{"compound": "HfSc₂SiO₇", "space_group": "Cm", "method": "GW (G0W0 from PBEsol)", "calculated largest gap near E_F [eV]": 6.580, "calculated ε(lowest unoccupied) − ε(highest occupied) [eV]": 6.580}
{"compound": "MgSc₄ZnO₈ (magnesium scandium zinc oxide)", "space_group": "R3m", "system": "V_O⁰ center (next to 3 Sc and 1 Zn), supercell size: 28 atoms", "method": "DD-r2SCANH", "calculated largest gap near E_F [eV]": 3.707, "calculated ε(lowest unoccupied) − ε(highest occupied) [eV]": 3.707}